Crystal & Space group & Method & Average volume per atom [Å^3/atom] \\
\hline
CuMgKTe2 & P2/c & PBEsol & 30.4 \\